| crystal | symmetry | case | functional | remark | result |
|---|---|---|---|---|---|
| HfWO5 | Pm, #6 | - | DFT-PBEsol | doubtful: the average over energy may be far from the value at the Fermi level itself, and can even change the other way | density of states within about 0.4 eV of the Fermi level 0.025 states/eV per atom |
| TiNbN2 | I41/amd, #141 | S_N, with 25% sulfur | SCAN | - | density of states within about 0.4 eV of the Fermi level 0.411 states/eV per atom |
| CoNi3Si8 | Pm-3m, #221 | Ge_Si, 1 of 16 replaced | DFT-PBE | - | density of states within about 0.4 eV of the Fermi level 0.228 states/eV per atom |
| PtPdTe2S2 | Pm, #6 | Br_Te (3-fold site), 1 of 8 replaced | PBE+D3(BJ) | - | density of states within about 0.4 eV of the Fermi level 0.336 states/eV per atom |
| body-centered cubic niobium metal | - | - | DFT-PBEsol | - | density of states within about 0.4 eV of the Fermi level 1.341 states/eV per atom |
| Fe3W | Fm-3m, #225 | - | SCAN | - | density of states within about 0.4 eV of the Fermi level 0.584 states/eV per atom; spin polarisation near the Fermi level 26.44 %; largest spin moment on one atom 2.799 μB |
| Au3MgZn2 | P-3m1 | - | DFT (LDA) | - | density of states within about 0.4 eV of the Fermi level 0.237 states/eV per atom |
| ordered Ta0.5Nb0.5W | P2/m, #10 | - | DFT-PBEsol | - | density of states within about 0.4 eV of the Fermi level 0.718 states/eV per atom |
| GeSi3C3Sn | P3m1 | Al substituting for Ge, 1 in 4 | DFT (LDA) | - | density of states within about 0.4 eV of the Fermi level 0.150 states/eV per atom |
| fcc elemental silver | - | Au_Ag, 1 of 27 replaced | vdW-DF-cx | doubtful | density of states within about 0.4 eV of the Fermi level 0.283 states/eV per atom |
| Bi7Sb | R-3m | far pair | DFT (LDA) | doubtful | density of states within about 0.4 eV of the Fermi level 0.191 states/eV per atom |
| HfSeTe | P-6m2, #187 | - | rev-vdW-DF2 | - | density of states within about 0.4 eV of the Fermi level 0.454 states/eV per atom |